1. strontium aluminum niobate (Fm-3m, no. 225), neutral O vacancy, O-rich limit: r²SCAN E_form 6.89 eV